First-principles data

Formula; Space group; System; Method; Remark; Nuclear quadrupole coupling constant of ¹⁷O [MHz]; Integrated spin magnetization in the atom's Voronoi volume [electrons]
monoclinic hafnia; P2_1/c; Mg substituting for Hf next to S substituting for O (Mg_Hf–S_O), charge -1, spin 1/2, on the O site with 3 Hf at a mean 2.08 Å, about C1 symmetry, nucleus: O with 4 Hf at 2.14 to 2.23 Å, 2.9 Å from the atom with the most spin; r2SCAN on HSE06 geometries; this charge is never the stable one; -0.60; 0.035